First-principles data

The reaction [C4H8O]H* + MoO2Cl2 → [C4H8O]MoO2Cl* + HCl at a full inhibitor layer of butanal (bound by butanal + H* → C4H9O*; 3.0 per nm²) on hydroxylated m-ZrO2(-111) with 4.5 × 10¹⁴ bridging OH/cm² (surface cell area 1.33 nm²) was studied in r2SCAN+rVV10, where its r‡(H–Cl) for the reacting atoms equals 1.56 Å, its r‡(Mo–O) for the reacting atoms equals 2.25 Å, its r‡(O–H) for the reacting atoms equals 1.19 Å and its r‡(Mo–Cl) for the reacting atoms equals 3.09 Å. Within r2SCAN+rVV10, the reaction O-H* + MoO2Cl2 → O-MoO2Cl* + HCl at a full inhibitor layer of dichlorodimethylsilane (bound by SiMe2Cl2 + H* → SiC2H6Cl* + HCl; 2.8 per nm²), less one molecule per cell, on amorphous SiO2 with 4.1 OH per 100 Å² of surface (surface cell area 1.45 nm²) (remark: one patch of a glass that a learned potential made; the slab has a lower form) is found to have a r‡(H–Cl) for the reacting atoms of 1.48 Å, a r‡(Mo–O) for the reacting atoms of 2.00 Å, a r‡(O–H) for the reacting atoms of 1.30 Å and a r‡(Mo–Cl) for the reacting atoms of 2.77 Å. The reaction [C4H10O3Si]H* + MoCl5 → [C4H10O3Si]MoCl4* + HCl at a full inhibitor layer of butyltrihydroxysilane (bound by Si(nBu)(OH)3 + OH* → SiC4H11O3* + H2O; 3.6 per nm²), less one molecule per cell, on amorphous Al2O3 with 7.2 OH per 100 Å² of surface (surface cell area 1.11 nm²) was studied in r2SCAN+rVV10 (remark: one patch of a glass that a learned potential made; the reference layer relaxed to a lower form; the slab has a lower form), where its r‡(H–Cl) for the reacting atoms equals 1.48 Å, its r‡(Mo–O) for the reacting atoms equals 1.99 Å, its r‡(O–H) for the reacting atoms equals 1.33 Å and its r‡(Mo–Cl) for the reacting atoms equals 2.60 Å. Within r2SCAN+rVV10, the reaction N-H* + HfCpCl3 → N-Hf(C5H5)Cl2* + HCl (HfCpCl3 = trichloro(cyclopentadienyl)hafnium) at a full inhibitor layer of acetic acid (bound by AcOH + NH2* → C2H3O2* + NH3; 4.3 per nm²) on amorphous Si3N4, surface groups: 4.3 NH2/nm² + 4.3 NH/nm² (surface cell area 1.16 nm²) (remark: one patch of a glass that a learned potential made; the slab has a lower form) is found to have a r‡(H–Cl) for the reacting atoms of 1.38 Å, a r‡(Hf–N) for the reacting atoms of 2.13 Å, a r‡(N–H) for the reacting atoms of 1.68 Å and a r‡(Hf–Cl) for the reacting atoms of 3.55 Å. Within r2SCAN+rVV10, the reaction O-H* + HfCl4 → O-HfCl3* + HCl at a full inhibitor layer of acetylacetone (enol) (bound by Hacac + OH* → C5H7O2* + H2O; 2.0 per nm²) on amorphous TiO2 with 4.1 OH per 100 Å² of surface (surface cell area 1.46 nm²) (remark: one patch of a glass that a learned potential made) is found to have a r‡(H–Cl) for the reacting atoms of 1.72 Å, a transition-state Hf-O distance of the reacting pairs, shorter of the two of 2.21 Å, a TS Hf···O distance, longer reacting contact of 3.46 Å, a r‡(O–H) for the reacting atoms of 1.08 Å and a r‡(Hf–Cl) for the reacting atoms of 3.33 Å. The reaction O-H* + MoCl5 → O-MoCl4* + HCl at a full inhibitor layer of aniline (bound by aniline + OH* → C6H6N* + H2O; 4.2 per nm²), less one molecule per cell, on Cu native-oxide surrogate, Cu2O(100) with 5.6 bridging OH per square nanometer (surface cell area 1.43 nm²) was studied in r2SCAN+rVV10 (remark: an unconfirmed saddle), where its r‡(H–Cl) for the reacting atoms equals 1.34 Å, its r‡(Mo–O) for the reacting atoms equals 1.96 Å, its r‡(O–H) for the reacting atoms equals 1.72 Å and its r‡(Mo–Cl) for the reacting atoms equals 2.71 Å. Within r2SCAN+rVV10, the reaction O-H* + HfCl4 → O-HfCl3* + HCl at a full inhibitor layer of acetic acid (bound by AcOH + OH* → C2H3O2* + H2O; 3.9 per nm²), less one molecule per cell, on amorphous Ta2O5 with 4.7 OH per nm² (1.27 nm² cell) (remark: one patch of a glass that a learned potential made; the slab has a lower form) is found to have a r‡(H–Cl) for the reacting atoms of 1.39 Å, a r‡(Hf–O) for the reacting atoms of 2.07 Å, a r‡(O–H) for the reacting atoms of 1.49 Å and a r‡(Hf–Cl) for the reacting atoms of 2.88 Å.